RbNaMg2Br6 [C2/c] was studied in r²SCAN+rVV10, where its quadrupole coupling size (Na) equals 2.37 MHz, its highest NQR line (Na) equals 1.19 MHz, its field gradient Vzz (Mg) equals -0.78 ×10²¹ V/m², its field gradient's asymmetry (Mg) equals 0.99, its quadrupole coupling size (Mg) equals 3.77 MHz and its highest NQR line (Mg) equals 1.00 MHz.